DFT results

Calculations on the (1 0 0) face of ScZr2Au6 intermetallic (No. 12) (4.3 Å film) with HSE12s (remark: doubtful: it includes the strain energy of another functional's geometry) yield a γ_surf of 1.72 J/m².